Computed values

Compound & System & Functional & Remark & log10 of the upper-bound first-order rate constant (s⁻¹) in the high-pressure limit at 200 °C & log10 of the upper-bound first-order rate constant (s⁻¹) in the high-pressure limit at 300 °C & log10 of the upper-bound first-order rate constant (s⁻¹) in the high-pressure limit at 400 °C \\
\hline
gas-phase reaction Y(NiPr2)3 → Y(NiPr2)2 + NiPr2 & - & a collision-limit estimate on ωB97M-V//PBE0-D3(BJ) & not checked against measurements & -21.2 & -13.8 & -8.6 \\
the gas-phase reaction Ru(CO)4(N2) → Ru(CO)3(N2) + CO & - & a collision-limit estimate on r²SCAN-D4//PBE0-D3(BJ) & not checked against measurements & 4.2 & 6.7 & 8.4 \\
gas-phase reaction GaCl2(NEtMe) → GaCl(NEtMe) + Cl & - & a collision-limit estimate on CCSD(T)//PBE0-D3(BJ) & not checked against measurements & -29.9 & -21.7 & -16.0 \\
the gas-phase reaction Ru(EtCp)(dmpd) → Ru(EtCp) + dmpd & dmpd: 2,4-dimethylpentadienyl & a collision-limit estimate on r²SCAN-D4//PBE0-D3(BJ) & not checked against measurements & -33.1 & -23.6 & -16.8 \\